First-principles data

| formula | space group | case | theory | result |
|---|---|---|---|---|
| InCuGa₂O₄ | C2/m, no. 12 | neutral Ga antisite on the Cu site (Ga_Cu), 32-atom host supercell | r2SCAN+SOC | density of states N(E) averaged over approximately EF ± 0.4 eV 0.143 states/eV per atom |
| Hf3Zr4TiN8 | Cm | neutral Zr vacancy (site 3 of 4), 48-atom cell | DFT-r2SCAN | density of states N(E) averaged over approximately EF ± 0.4 eV 0.299 states/eV per atom |
| NiAs-type TiSe | - | Pd replacing Ti (Pd_Ti), 1 in every 18 substituted | DFT-HSE06 | density of states N(E) averaged over approximately EF ± 0.4 eV 0.477 states/eV per atom |
| Rh7Ni | Fm-3m | - | DFT-r2SCAN | density of states N(E) averaged over approximately EF ± 0.4 eV 1.169 states/eV per atom; spin polarization near the Fermi level -7.78 %; max. atomic spin moment ms 1.140 μ_B |
| CrCo2Ga | Fm-3m | Si substituting for Ga, 1 in 8 | BEEF-vdW | density of states N(E) averaged over approximately EF ± 0.4 eV 0.951 states/eV per atom; spin polarization near the Fermi level 79.61 %; net spin magnetization integrated over the cell 25.16 μ_B; max. atomic spin moment ms 1.811 μ_B |
| Pd₇In | Fm3̄m, no. 225 | Hg replacing In (Hg_In), 1 in every 4 substituted | MS-B86bl | density of states N(E) averaged over approximately EF ± 0.4 eV 1.197 states/eV per atom |
| PdAl2 | Fm-3m | Co substituting for Pd, 1 in 8 | HISS | density of states N(E) averaged over approximately EF ± 0.4 eV 0.344 states/eV per atom |
| TaNb₂MoCo₁₂ | I4mm, no. 107 | neutral Ta antisite on the Co site (Ta_Co) (site 1 of 4), 32-atom host supercell | DFT-HSE06 | density of states N(E) averaged over approximately EF ± 0.4 eV 0.451 states/eV per atom |